Simulation summary

Task: estimate the PET-OMAD-S (machine-learned potential) result for W2Si3C5 in I-4m2 (-2% biaxial strain in the (001) plane).
Answer: volume 11.1 Å³ per atom

Q: What does DFT (PBEsol) give for cubic zirconium dioxide?
A: The shear modulus (Hill average) is 113.1 GPa, the Young's modulus (Hill average) is 295.6 GPa, the elastic constant C11 is 556.1 GPa, the elastic constant C12 is 105.0 GPa and the elastic constant C44 is 68.45 GPa.
Experiment gives it a Young's modulus of 200 GPa (cubic, ceramic, 293 K), a C11 of 410 GPa (cubic, single crystal), a C12 of 110 GPa (cubic, single crystal, Y2O3-stabilised, 4-20 wt% Y2O3) and a C44 of 60 GPa (cubic, single crystal, Y2O3-stabilised, 4-20 wt% Y2O3). Experiment gives ZrO2 (monoclinic, P21/c) a shear modulus of 97 GPa (polycrystal, extrapolated to zero porosity).

Q: What does rSCAN give for ordered Ge0.5Si1.5C3 in Cm (+2% (001) biaxial strain)?
A: The density of states within about 0.2 eV of the Fermi level is 0.144 states/eV per atom.

Q: What does DFT-LDA give for CrCo2Al in Fm-3m?
A: The magnetic moment is 0.75 μB per atom.
Experimentally, it has a saturation moment per atom of 0.375 μB (L2_1, polycrystal, annealed 1200 K, 24 h).